Computed values

According to r2SCAN, an O atom (of a hydroxyl; neighbours In at 2.17 Å (which has 5 O), In at 2.30 Å (6 O), In at 2.52 Å (6 O); H at 0.992 Å; 0.99 Å from the defect) at interstitial H (charge -1; as a hydroxyl; nearest metals In at 2.6 Å, Ga at 2.7 Å, In at 2.8 Å, In at 2.9 Å and In at 2.9 Å) in amorphous In-Ga-Zn-O (In:Ga:Zn = 2:2:1) (remark: not checked against measurements; a learned potential made the glass; the structure isn't a minimum in HSE06; metals trap two of the electrons, and in HSE06 such forms are almost never as stable as charge +1; includes a lasting rearrangement of the glass; without the cell's charged background, about 0.2 eV higher per unit of positive charge; with the core hole its sign may differ) has an initial-state chemical shift of the O 1s binding energy from its mean in the defect-free film of 0.31 eV and an initial-state oxygen 1s core-electron binding energy minus that of the same atom without the defect of 0.32 eV.

According to LDA, gallium-doped Hf0.5Zr0.5O2, monoclinic P21/c polymorph, 18.8% cation-site substitution, 4.69% of O sites vacant as compensation (relaxed lattice parameters and positions (zero stress), one Hf13Zr13Ga6O61 SQS, no configurational averaging) (remark: not checked against measurements) has a min(a_pc, b_pc, c_pc) of 5.041 Å, an intermediate pseudocubic lattice constant of 5.088 Å and a largest pseudocubic lattice parameter of 5.216 Å.

At the r2SCAN level, an O atom (bonded to 2 In and 1 Ga; 3.07 Å from the defect) at an O vacancy (charge 0; the missing O was bonded to 3 In; nearest metals In at 1.7 Å, In at 2.1 Å, In at 2.1 Å, In at 3.1 Å and In at 3.6 Å) in amorphous In-Ga-Zn-O (In:Ga:Zn = 10:1:1) (remark: such values missed their lab check; a learned potential made the glass) shows a ¹⁷O quadrupole coupling constant (C_Q) of 5.03 MHz and a η_Q of 0.53.

At the BEEF-vdW on rescaled rev-vdW-DF2 geometries level, Mo_Ta in Al3Ta(110) (Al-terminated, site depth 4.0 Å) (remark: the same calculation in rev-vdW-DF2 missed its lab check on pure metals) shows a substitutional energy of Mo at the Ta site (μ_Mo and μ_Ta from the pure solids) of -0.05 eV.

According to PBEsol + Landauer transport, the Σ3 (55-1)/(117)[1-10] asymmetric tilt grain boundary in rock-salt ZrN (remark: the same calculation in r2SCAN missed its lab check on pure metals' clean boundaries; may include another fault beside the boundary; a lower structure may exist) has a resistance-area product of 1.88 fΩ m², a mean electron reflection probability for incidence from the (55-1) grain of 68.5 %, a mean electron reflection probability for incidence from the (117) grain of 66.4 % and a ballistic Landauer conductance per unit area of 0.3588 ×10¹⁵ S/m².

At the transition-state theory with Eckart tunneling on CCSD(T)//ωB97X-D3(BJ) level, the exchange reaction GeCl4(g) + AlI3(g) → GeCl3I(g) + AlClI2(g) (remark: not checked against measurements; its basis overbinds saddles with such heavy atoms, so the barrier is probably too low) shows a base-10 logarithm of the limiting high-pressure rate constant k_∞ in cm³ molecule⁻¹ s⁻¹ at 100 °C of -21.3, a base-10 logarithm of the limiting high-pressure rate constant k_∞ in cm³ molecule⁻¹ s⁻¹ at 200 °C of -20.0, a base-10 logarithm of the limiting high-pressure rate constant k_∞ in cm³ molecule⁻¹ s⁻¹ at 300 °C of -19.1 and a base-10 logarithm of the limiting high-pressure rate constant k_∞ in cm³ molecule⁻¹ s⁻¹ at 400 °C of -18.5.

At the ωB97M-V/SMD//B3LYP-D4 level, the aqueous cleavage of the Si-O bond of Si(C(CH3)3)(OH)2-OSiH3 (a cluster model of a low-k film or a silane's monolayer) by OH⁻ (3 further explicit waters, etchant at 1 mol/L, associative path) (remark: this method missed its lab check) shows a largest free energy barrier at 25 °C measured from the reactants or any preceding minimum of 74.2 kJ mol⁻¹, a decadic logarithm of the Eyring–Polanyi rate per bond in s⁻¹ at 25 °C with etchant at 1 mol dm⁻³ of -0.2 and a common logarithm of the per-bond second-order rate constant k_2 in L mol⁻¹ s⁻¹ (Eyring theory, 25 °C, infinite dilution) of 2.1.

According to DD-r2SCAN, lithium on the zinc site (Li_Zn) in ZnO (ground-state configuration in each charge state) (remark: not checked against measurements) has a trace of the relaxation volume tensor for q = -1, E_F at the VBM of -3.6 Å^3, a relaxation volume at charge -1, Fermi level at the bottom of the conduction band of -6.0 Å^3, a rate of change of the formation energy with equibiaxial tensile strain in (001), charge -1, Fermi level at the top of the valence band of 41 meV/% and a formation energy change per unit tensile strain under [100] uniaxial stress, q = -1, E_F at the valence band maximum of 11 meV/%.

According to r2SCAN-D4/SMD//B3LYP-D4, the aqueous cleavage of the Si-O bond of Si(C3H7)(OH)2-OSiH3 (a cluster model of a low-k film or a silane's monolayer) by F⁻ (with 3 extra explicit water molecules and 1 M etchant, via an associative route) (remark: this method missed its lab check; the change with temperature is unreliable) has a decadic logarithm of the Eyring–Polanyi rate per bond in s⁻¹ at 80 °C with etchant at 1 mol dm⁻³ of 2.2.

At the r2SCAN level, an O atom (bonded to 3 In; 3.03 Å from the defect) at interstitial H (charge +1; as a hydroxyl; nearest metals Ga at 2.4 Å, In at 2.7 Å, In at 2.7 Å, Ga at 2.9 Å and Ga at 3.1 Å) in amorphous In-Ga-Zn-O (In:Ga:Zn = 4:1:1) (remark: not checked against measurements; a learned potential made the glass; without the cell's charged background, about 0.2 eV higher per unit of positive charge; with the core hole its sign may differ) shows an initial-state chemical shift of the O 1s binding energy from its mean in the defect-free film of -0.09 eV and an initial-state oxygen 1s core-electron binding energy minus that of the same atom without the defect of 0.04 eV.

At the PBE0-D3(BJ)//ωB97X-D3(BJ) level, the gas-phase dissociative electron attachment e⁻ + CF3SF5 → SF5CF2⁻ (as loosely held pieces) + F (parent molecule: trifluoromethylsulfur pentafluoride) (remark: not checked against measurements) shows a minimum energy thermochemically required for the reaction at 0 K of 2.34 eV.

According to LAK on r2SCAN geometries, an In atom (bonded to 5 O; 3.78 Å from the defect) at interstitial H (charge +1; as a hydroxyl; nearest metals Zn at 2.3 Å, Zn at 2.5 Å, In at 2.5 Å, In at 2.7 Å and In at 2.9 Å) in amorphous In-Ga-Zn-O (In:Ga:Zn = 5:1:6) (remark: such values missed their lab check, which had only other elements; a learned potential made the glass) has a quadrupole coupling constant C_Q of ¹¹⁵In of -216 MHz.

According to one-shot HSE06 on r2SCAN+rVV10 orbitals and geometries, an unsupported 2-cation-layer (100) slab cleaved from ferroelectric o-HfO2 (Pca21) (polar c axis, coverage of 2 H2O per 25 Å² on each face) (remark: the same calculation in r2SCAN+rVV10 missed its lab check) has a specific surface energy (mean of both faces, relative to the crystal and free H2O at 0 K) of 0.03 J/m².

According to optB88-vdW//rev-vdW-DF2, SiH2Cl* → SiH2* + Cl* on Rh(211) (remark: the same calculation in rev-vdW-DF2 missed its lab check; a bond is so stretched that an adsorbate may be little more than its pieces) has an activation energy from the adsorbed reactant of 0.05 eV.

According to r2SCAN on r2SCAN+rVV10 geometries, a C atom (in C4H13NSi2; bonded to 3 H and Si; one of 4 alike) of reacted SiMe3(NHSiMe3) (split into C4H13NSi2 (on Ir) and 2 × CH3 (on Ir)) on adsorbate-free Ir (111) facet (adsorption density 0.98 nm⁻²) (remark: other products may be lower) has an atoms-in-molecules (AIM) charge on C in the ground state of -0.62 e and a full span of initial-state C 1s XPS shifts within the set of like atoms (highest − lowest) of 0.15 eV.

According to r2SCAN-D4//ωB97X-D3(BJ), the gas-phase dissociative ionization e⁻ + TeO → Te⁺ + O + 2 e⁻ (remark: not checked against measurements) has a minimum energy thermochemically required for the reaction at 0 K of 12.99 eV.